First-principles data

α-cristobalite SiO2(101) with 4.9 single silanols per nm², band of the skeletal bend at CH bonded to two C and Hf (the 2nd highest in wavenumber of 3 such; one mode per cell) at the reacting site after the step O-H* + Hf(MeCp)2Me(OMe) → O-Hf(MeCp)Me(OMe)* + MeCpH, 1.6 nm² cell by r2SCAN+rVV10 (remark: the product may have lower forms) → share of the assigned vibration in the band 72 %